a shorted capacitor of wurtzite Al0.67Sc0.33N (0001) between Pt(111) electrodes, 8 cation planes thick, ordered alloy with zigzag chains of the rarer cation, at +1% biaxial strain, fcc Pt strained to fit the film, abrupt single-domain model
functional: LDA on r²SCAN+rVV10 geometries
remark: not checked against measurements
E$_⊥$ in the film (normal to the film plane, negative if opposing P): 1.0 MV/cm

single Cl-for-O substitution in a low-density model of amorphous InGaZnO$_4$ at 5.24 g/cm³, threefold O site in the pristine host, with Ga at 1.82 Å, Zn at 1.90 Å and In at 2.11 Å
functional: HISS
remark: a learned potential made the glass; not checked against measurements; one site in one model
O-vacancy filling reaction energy vs. ½Cl$_2$ (q$_{empty}$ = 0, q$_{filled}$ = +1, E$_F$ at CBM, favorable below zero): -1.60 eV
O-vacancy filling reaction energy vs. ½Cl$_2$ (q$_{empty}$ = +2, q$_{filled}$ = +1, E$_F$ at CBM, favorable below zero): -3.13 eV

Si(100)-(2×1), with one F on each dimer atom, etch step (*Si)2SnF2 + F2(g) → (*Si)SnF3 + *SiF (F2 breaking the Sn-Si back bond; once the site has reacted with 1 F2; Sn in place of the reacting Si atom), 1.18 nm² cell
functional: r²SCAN+rVV10
d(Sn–F) of the new bond in the product: 2.00 Å
d(Si–F) of the new bond in the product: 1.67 Å

Rh (space group Fm-3m), free-standing 0.43 nm diameter [111] nanowire, 7 atoms per repeat, 300 K, current along the wire
functional: r²SCAN
remark: not checked against measurements; magnetic here, unlike the bulk, perhaps spuriously; functionals differ widely on its moments
Sharvin conductance: 2.54 G₀
conductance per unit cross-section in the ballistic limit: 1.34 ×10¹⁵ S/m²
ballistic G/A as a fraction of the bulk value: 0.609
conductivity relative to bulk at the same constant relaxation time: 0.396
majority-spin fraction of the ballistic conductance: 58 %

breaking of the B-O bond of [BF$_3$-OH]⁻ with HF as the aqueous etchant, 1 M etchant, +3 explicit H2O, direct reaction, no adduct formed
functional: ωB97M-V/SMD//B3LYP-D4
remark: this method missed its lab check
gas-phase electronic component of the free-energy barrier at 25 °C: 67.0 kJ/mol
solvation part of ΔG$_{act}$ (continuum model, T = 25 °C): 12.5 kJ/mol
zero-point component ΔE$_{ZPE}$ of the Gibbs activation energy at 25 °C: -4.6 kJ/mol
finite-temperature enthalpy correction to the Gibbs free energy barrier (without ZPVE) at 25 °C: 11.2 kJ/mol
-TΔS term in the Gibbs free energy barrier at 25 °C: 20.6 kJ/mol

SiOCH model surface of methylated a-SiO$_2$ (2.8 Si-CH$_3$/nm², 1.4 OH/nm²), reaction O-H* + Ru(acac)2(CO)2 → O-Ru(acac)(CO)2* + Hacac (Ru(acac)2(CO)2 = bis(acetylacetonato)dicarbonylruthenium) at a full inhibitor layer of (dimethylamino)trimethylsilane (bound by SiMe3(NMe2) + H* → SiC3H9* + C2H7N; 0.7 per nm²), 1.45 nm² supercell
functional: optB88-vdW//r²SCAN+rVV10
remark: not checked against measurements; one patch of a glass that a learned potential made; the slab may have a lower form
final-state energy with products adsorbed, relative to reactants at infinite separation: -0.03 eV
reaction energy to the fully separated products, referenced to the separated reactants: 1.44 eV

reaction CH3* → CH2* + H* on Al-terminated RuAl(100) precovered with 7.4 CH3 per nm², surface cell area 1.07 nm²
functional: r²SCAN+rVV10//rev-vdW-DF2
remark: the same calculation in rev-vdW-DF2 missed its lab check on clean surfaces' barriers
E$_a$,rev (from separately adsorbed products): 1.32 eV
difference in gas-referenced transition-state energy between the covered and clean surfaces (covered − clean): 0.35 eV

Ru (space group P63/mmc), In on Ru's site at the coherent twin boundary on (10-11)
functional: PBEsol on r²SCAN geometries
remark: not checked against measurements
ΔE$_{seg}$ (smaller-volume site in the fault plane, negative = segregation favored): -0.093 eV
segregation energy at the lowest-energy site near the fault (negative = bound): -0.246 eV